Within r2SCAN, layered hexagonal MgMoN₂(101̄0) surface is found to have a surface energy γ of 2.64 J/m2.
The (211) surface of antiperovskite La3InN (Pm-3m) was studied in PBEsol, where its surface energy γ equals 1.09 J/m2.